First-principles data

According to HSE06 at r²SCAN's lattice, Lu at the Hf position complexed with C at the O position in monoclinic HfO₂ (P2₁/c) (charge state 0, 3-fold coordinated O site, C1 symmetry) has a d(C–O) at the defect of 1.463 angstrom.
At the r²SCAN+rVV10 level, a C atom (in C6H5CoO; bonded to O and Co, and to Ir of the surface) of the adsorbed product of the step CoCp(CO)2 → Co(C5H5)(CO)* + CO* on adsorbate-free Ir(111) (at a coverage of 0.98/nm²) (remark: the product may have lower forms) shows a bond length d(C-O) of 1.18 angstrom, a bond length d(C-Co) of 1.92 angstrom, a bond length between adsorbate C and surface Ir of 1.96 angstrom and a z coordinate relative to the highest non-hydrogen atom of the slab without adsorbate of 2.1 angstrom.